| Crystal | Method | TS Al···I distance (bond cleavage) [Å] | Magnitude of the imaginary vibrational wavenumber at the saddle point, slab kept rigid [cm^-1] | net QTAIM charge on the adsorbate in the transition state [e] | Zero-point energy correction to the forward activation energy [eV] |
|---|---|---|---|---|---|
| the reaction Al(N(CH3)2)I2* → Al(N(CH3)2)I* + I* on Al/Cu-terminated θ-CuAl2(101) | rev-vdW-DF2 | 3.47 | 34 | -0.38 | -0.02 |